Calculated properties

Calculations on the surface reaction TiI3* → TiI2* + I* on the Al-terminated γ-TiAl(110) surface with RPBE//rev-vdW-DF2 (remark: this method puts whole depositions too far uphill; may include the slab's own magnetism) yield a reaction energy for separately adsorbed reactants and products of 0.03 eV.
Calculations on the reaction Ru(cymene)(chd)* + O* → Ru(cyclo[C(C(CH3)2)CHCHC(CH3)CHCH])(chd)* + OH* on Ru(0001) (chd: 1,3-cyclohexadiene, cymene: p-cymene) with rev-vdW-DF2 (remark: this method puts whole depositions too far uphill; a bond is so stretched that an adsorbate may be little more than its pieces) yield a reaction energy for separately adsorbed reactants and products of -1.56 eV.
Calculations on the reaction Si2H6(g) → Si2H5* + H* (dissociative adsorption) at two neighbouring rebonded atoms at a step's foot (bare Si and bare Si) on clean 2×1-reconstructed Si(001) surface containing rebonded SB steps (periodic surface cell, 4.73 nm²) with rev-vdW-DF2//r2SCAN+rVV10 (remark: not checked against measurements; a structure isn't fully relaxed; its electronic state is in doubt; the steps were kept buckled, though a level form with spins is lower in some methods) yield an overall reaction energy, from the separated reactants to the product of -2.27 eV.
Calculations on the reaction MoCp2H2 → MoH(C5H5)2* + H* (MoCp2H2 = bis(cyclopentadienyl)dihydridomolybdenum) at a full inhibitor layer of aniline (bound by aniline → C6H6N* + ½ H2; 2.0 per nm²), less one molecule per cell, on bare W(110) (1.48 nm² cell) with r2SCAN+rVV10 (remark: not checked against measurements) yield a reaction energy before product desorption, relative to the separated reactants of -4.77 eV.
Calculations on the reaction CHCCCH2CHC* → CHCCCHCHC* + H* on Rh(211) with optB88-vdW//rev-vdW-DF2 (remark: not checked against measurements) yield a reaction energy for separately adsorbed reactants and products of -0.05 eV.
Calculations on the reaction O-H* + O-Mg(C5H5)* → (O)2Mg* + CpH (later ligand exchange; following O-H* + MgCp2 → O-Mg(C5H5)* + CpH; the grafted Mg is bonded to one O and one OH of the surface) on amorphous SiO2 with a surface OH concentration of 4.1 per nm² (periodic surface cell, 1.45 nm²) with HSE06-D3(BJ)//r2SCAN+rVV10 (remark: not checked against measurements; one patch of a glass that a learned potential made) yield a ΔE to the non-interacting products (reaction energy) of 1.58 eV, an overall reaction energy to separated products, best site found of 1.59 eV, a surface reaction energy excluding product desorption of 0.23 eV and a desorption energy of the gaseous product of 1.35 eV.
With rev-vdW-DF2, we obtain for the reaction Ti(NH2)CpCl3* → Ti(NH2)CpCl2* + Cl* on N/Ti-terminated TiN(100) (remark: this method puts whole depositions too far uphill) a reaction energy for separately adsorbed reactants and products of -0.13 eV.
With RPBE//r2SCAN+rVV10, we obtain for the reaction O-H* + Ti(NMe2)4 → O-Ti(NMe2)3* + HNMe2 (first ligand exchange) on hydroxylated anatase TiO2(001), with 4.7 terminal OH per nm² (1.28 nm² cell) (remark: not checked against measurements) an E(separated products) − E(separated reactants) of -0.35 eV, a reaction energy ΔE, separated reactants → separated products, at the most favorable site found of -0.71 eV, an energy of reaction from isolated reactants to adsorbed products, before any product desorbs of 0.01 eV and a desorption energy of the gaseous product of -0.36 eV.
Calculations on the reaction Al(iPr-amd)Cl* → AlCl* + iPr-amd* on Al/Co-terminated CoAl(110) (iPr-amd: N,N'-diisopropylacetamidinate) with RPBE//rev-vdW-DF2 (remark: this method puts whole depositions too far uphill; the program warned about an electronic state) yield a reaction energy for separately adsorbed reactants and products of 1.14 eV.
With RPBE//rev-vdW-DF2, we obtain for conversion of surface-bound cyclo[C(CHCH)CHCHCHCH] to cyclo[C(CHC)CHCHCHCH] by O adatoms, with OH* as co-product, on Ni(111) (remark: not checked against measurements) a reaction energy for separately adsorbed reactants and products of 0.20 eV.
With RPBE//rev-vdW-DF2, we obtain for the elementary step cyclo[CCCHCHCH]* → cyclo[CCCCHCH]* + H* on ScSi(010) (Sc/Si termination, lattice parameters c < a < b) (remark: not checked against measurements) a reaction energy for separately adsorbed reactants and products of 0.27 eV.
Calculations on the surface reaction Mo(NH2)(ads) → Mo(NH)(ads) + H(ads) on the Mo/N-terminated (001) plane of β-Mo2N with rev-vdW-DF2 (remark: this method puts whole depositions too far uphill; the program warned about an electronic state) yield a reaction energy for separately adsorbed reactants and products of 0.09 eV.
With rev-vdW-DF2//r2SCAN+rVV10, we obtain for the reaction O-[C4H12NSi]* + Mo(NtBu)2(NMe2)2 → O-Mo(NtBu)2(NMe2)* + [C4H12NSi]NMe2 (Mo(NtBu)2(NMe2)2 = bis(tert-butylimido)bis(dimethylamido)molybdenum) at a full inhibitor layer of bis(dimethylamino)dimethylsilane (bound by SiMe2(NMe2)2 + H* → SiC4H12N* + C2H7N; 1.8 per nm²) on OH-terminated amorphous Al2O3 (7.2 OH nm⁻²) (simulation cell cross-section 1.11 nm²) (remark: not checked against measurements; one patch of a glass that a learned potential made; the slab has a lower form) a reaction energy before product desorption, relative to the separated reactants of 2.91 eV.
Calculations on the reaction Al(CH3)(Cp)* → Al(Cp)* + CH3* on Al-terminated Al3Ti(110) with rev-vdW-DF2 (remark: this method puts whole depositions too far uphill) yield a reaction energy for separately adsorbed reactants and products of 0.07 eV.
Calculations on the reaction SiH2Br* → SiH2* + Br* on Si-terminated hexagonal MoSi2(10-11) with r2SCAN+rVV10//rev-vdW-DF2 (remark: not checked against measurements; the surface itself rearranges) yield a reaction energy for separately adsorbed reactants and products of -0.88 eV.
Calculations on the reaction Si-OH + H2O → Si-OH + H2O of one molecule with one Si-OH bond in amorphous SiO2 (OH/Si = 1/6, modeled as Si36O75H6) (attack at Si in 4-fold O coordination, leaving O attached to 1 H and 1 Si with a bond angle of 114°, at one 1.62 Å bond selected for a low-energy TS) with PBE0-D3(BJ) on r2SCAN+rVV10 geometries (remark: the same calculation in r2SCAN+rVV10 missed its lab check on reaction energies; the glass is a bond-switching model; an exchange, so it measures only a rearrangement of the glass) yield a ΔE_r (free gas + empty glass → reacted glass + free gaseous byproduct, < 0 if favorable) of -0.07 eV.
Calculations on the reaction Si2H6* → SiH3SiH2* + H* on Mo(110) precovered with 10.7 Si per nm² (1.12 nm² cell) with r2SCAN+rVV10//rev-vdW-DF2 (remark: not checked against measurements) yield a reaction energy for separately adsorbed reactants and products of -1.37 eV.
Calculations on the dissociation of adsorbed CoHCl into adsorbed CoCl and H on Co(0001) with RPBE//rev-vdW-DF2 (remark: this method puts whole depositions too far uphill) yield a reaction energy for separately adsorbed reactants and products of -0.34 eV.
With RPBE//rev-vdW-DF2, we obtain for the reaction CH3NH2* → CH3* + NH2* on Ru/Si-terminated CsCl-type RuSi(110) (remark: not checked against measurements) a reaction energy for separately adsorbed reactants and products of 0.56 eV.
Calculations on the reaction Al(CH3CH(CH2)CH3)3Cl* + ScCl2* → Al(CH3CH(CH2)CH3)2Cl* + Sc(CH3CH(CH2)CH3)Cl2* on Al/Sc-terminated Al3Sc(111) with optB88-vdW//rev-vdW-DF2 (remark: this method puts whole depositions too far uphill) yield a reaction energy for separately adsorbed reactants and products of -0.79 eV.
Calculations on the surface reaction Ir(CH3)F5* + H* ⟶ IrF5* + CH4* on the Al/Ir-terminated IrAl(110) slab with optB88-vdW//rev-vdW-DF2 (remark: this method puts whole depositions too far uphill) yield a reaction energy for separately adsorbed reactants and products of -1.29 eV.
With rev-vdW-DF2//r2SCAN+rVV10, we obtain for the reaction O-H* + MoCl5 → O-MoCl4* + HCl (with that O pulled off the surface) on amorphous MoO3 surface bearing 4.1 OH groups per square nanometer, a model of the native oxide on Mo metal (simulation cell cross-section 1.46 nm²) (remark: not checked against measurements; one patch of a glass that a learned potential made; other bonds change too) an E(separated products) − E(separated reactants) of -0.79 eV.
With rev-vdW-DF2//r2SCAN+rVV10, we obtain for the etch step *GaCl2 + *N + HF(g) + HF(g) → *GaCl2-F + *N-H + HF(g) (HF splitting its H-F bond over GaCl2 and N, with a second HF as the proton's relay) on GaN(0001), with three Cl for every four top Ga atoms (1.05 nm^2 surface supercell) (remark: not checked against measurements; other bonds change too; the polar slab has an unscreened field) a ΔE_rxn (separated reactants → separated products, most favourable site found) of 0.58 eV.
With RPBE//r2SCAN+rVV10, we obtain for the reaction OH* + CF3COOH → O2CCF3* + H2O (surface group's replacement) on hydroxylated bixbyite In2O3(111) with 3.4 bridging OH/nm² (periodic surface cell, 1.78 nm²) (remark: not checked against measurements; the product isn't quite the equation's) an E(separated products) − E(separated reactants) of -0.28 eV, an energy of reaction from isolated reactants to adsorbed products, before any product desorbs of -0.54 eV and a desorption energy of the gaseous product of 0.27 eV.
With rev-vdW-DF2, we obtain for the reaction cyclo[CH(SiI)CHCHCHCH]* → cyclo[CH(Si)CHCHCHCH]* + I* on Si-terminated TiSi(210) (axes b < c < a) (remark: not checked against measurements) a reaction energy for separately adsorbed reactants and products of 0.20 eV.
With r2SCAN+rVV10, we obtain for the reaction [C4H9S]* + Hf(NEtMe)4 → NEtMe* + [C4H9S]Hf(NEtMe)3* (Hf(NEtMe)4 = tetrakis(ethylmethylamido)hafnium) at a full inhibitor layer of butanethiol (bound by BuSH → C4H9S* + ½ H2; 6.1 per nm²) on bare Cu(111) slab (simulation cell cross-section 1.48 nm²) (remark: not checked against measurements; a product has no bond to the surface, and might desorb; a surface atom is drawn up, over an unknown barrier; the separated products may be too high) an E(separated products) − E(separated reactants) of 4.51 eV.
Calculations on Hf(NH)Cl(ads) → HfNCl(ads) + H(ads) on HfN(100) with mixed Hf/N termination with RPBE//rev-vdW-DF2 (remark: this method puts whole depositions too far uphill; the program warned about an electronic state) yield a reaction energy for separately adsorbed reactants and products of 0.37 eV.
With r2SCAN+rVV10//rev-vdW-DF2, we obtain for the reaction Ir(Me-amd)* → Ir(CH3NC(CH2)NCH3)* + H* on Si-terminated IrSi(011) (axes b < a < c) (Me-amd: N,N'-dimethylacetamidinate) (remark: this method puts whole depositions too far uphill) a reaction energy for separately adsorbed reactants and products of 0.14 eV.
Calculations on the etch step *HfF4 + *O + HF(g) + H2O(g) → *HfF4-F + *O-H + H2O(g) (HF splitting its H-F bond over HfF4 and O, with H2O as the proton's relay) on HfO2(-111) (monoclinic, fluorinated surface, 18.3 F/nm²) (Hf site with initial d(Hf–O) = 1.96, 1.98, 2.22 Å and d(Hf–F) = 2.01, 2.05, 2.14, 2.34 Å, 1.31 nm² supercell) with RPBE//r2SCAN+rVV10 (remark: not checked against measurements; other bonds change too; the surface is metastable, as it has a lower form) yield an energy of reaction between the separated reactants and the separated products of 1.41 eV and a ΔE_rxn (separated reactants → separated products, most favourable site found) of -0.05 eV.
Calculations on the reaction O-H* + Ru(EtCp)2 → O-Ru(EtCp)* + EtCpH (Ru(EtCp)2 = bis(ethylcyclopentadienyl)ruthenium) on OH-terminated amorphous Ta2O5 (4.7 OH nm⁻²) (simulation cell cross-section 1.27 nm²) with optB88-vdW//r2SCAN+rVV10 (remark: not checked against measurements; one patch of a glass that a learned potential made; the slab has a lower form) yield a reaction energy before product desorption, relative to the separated reactants of -0.39 eV, an E(separated products) − E(separated reactants) of 0.63 eV and a desorption energy of the gaseous by-product of 1.02 eV.
With r2SCAN+rVV10//rev-vdW-DF2, we obtain for the reaction CH2NH2* → CH2* + NH2* on Si-terminated MnP-type RhSi(011) (axes b < a < c) (remark: not checked against measurements) a reaction energy for separately adsorbed reactants and products of -0.48 eV.
With rev-vdW-DF2//r2SCAN+rVV10, we obtain for the reaction C2H5* → H* + C2H4(g) (β-hydride elimination; the group's β H atom goes to the Si atom that bore the alkyl) at two neighbouring top atoms (Si-C2H5 and Si-H) on otherwise H-saturated 4H-SiC(0001) (periodic surface cell, 0.98 nm²) (remark: not checked against measurements) a ΔE to the non-interacting products (reaction energy) of 1.31 eV, a surface reaction energy excluding product desorption of 1.17 eV and a desorption energy of the gaseous product of 0.13 eV.